Computed values

amorphous SiO2 with 4.1 F per nm², etch step (*O)3SiF + CH3F(g) → (*O)2SiF2 + *OCH3 (CH3F breaking the Si-O back bond), at the Si that starts bonded to F at 1.56, O at 1.61, O at 1.62 and O at 1.64 Å, whose 1.61 Å bond breaks, 1.45 nm² cell by r2SCAN+rVV10 (remark: this method missed its lab check on barriers; one patch of a glass that a learned potential made; one site of one small amorphous model; other bonds change too; the surface is metastable, as it has a lower form) -> energy barrier from the adsorbed reactants to the transition state 2.63 eV, transition-state energy relative to the separated reactants 2.28 eV, backward barrier from a reaction intermediate 1.79 eV, effective activation energy Ea,eff (greatest rise from any state to any later state) 2.63 eV